Simulation summary

Formula  Case  Theory  Remark  Core-level F 1s binding-energy shift (relative to F bonded to Cl in gaseous ClF3, a mean over 3 such atoms, after adding the adsorbate-free surface's work function) [eV]
Ru(0001) with a quarter monolayer of atomic oxygen adsorbed at hcp hollows in a (2×2) arrangement  F atom (bonded to Ru of the surface; one of 3 alike) of reacted ClF3 (split into Cl (on Ru) and 3 × F (on Ru)), coverage 0.99 per nm²  RPBE ΔSCF on r²SCAN+rVV10 geometries  not checked against measurements; other products may be lower  -5.89